Calculated properties

a shorted capacitor of wurtzite AlN (0001) between O-ended RuO2(100) electrodes, 8 cation planes thick, rutile RuO2 strained to fit the film, single domain, at the interface that the polarization points toward
functional: r2SCAN+rVV10
remark: not checked against measurements; an electrode reconstructed; an interface reacted
areal density of Al(film)–Ru(electrode) contacts: 6.0 per nm²
minimum Al(film)–Ru(electrode) interatomic distance d_min: 2.69 Å
average Al(film)–Ru(electrode) contact distance: 2.98 Å

short-circuited Ru(0001)/wurtzite AlN(0001)/Ru(0001) capacitor, 12 cation planes thick, hcp Ru strained to fit the film, abrupt single-domain model, at the interface that the polarization points toward
functional: r2SCAN+rVV10
remark: not checked against measurements
areal density of Al(film)–Ru(electrode) contacts: 24.0 per nm²
minimum Al(film)–Ru(electrode) interatomic distance d_min: 2.64 Å
average Al(film)–Ru(electrode) contact distance: 2.85 Å